B-Nb2O5 (C2/c), interstitial Al by HSE06 (remark: a lower state may be missing; the host's gap is unsure; this method missed its lab check) → charge-state transition level (2+/3+) under the CBM 0.48 eV